CdSiSb$_2$ [I-42d] by r2SCAN and r2SCAN+rVV10 -> static relative permittivity 16.0